Calculated properties

r2SCAN+rVV10 predicts that K3InAs2 (space group No. 72) has a bulk modulus of 19 GPa.
DFT (r2SCAN) gives Be3TaN3 (space group No. 187) a bulk modulus of 258 GPa.
DFT (r2SCAN) gives LaRhSe3 (space group No. 62) a bulk modulus of 85 GPa.
r2SCAN+U predicts that RbBiF4 (space group No. 166) has a bulk modulus of 50 GPa.
r2SCAN+rVV10 gives SrPd(SO3)2 (space group P-1) a bulk modulus of 39 GPa.
DFT (r2SCAN) gives ZrTi3O8 (space group No. 29) a bulk modulus of 209 GPa.
DFT (r2SCAN) predicts that Zr2VAl3 (space group No. 166) has a bulk modulus of 119 GPa.
r2SCAN+rVV10 gives PbHg3In2Te8 (space group No. 81) a bulk modulus of 30 GPa.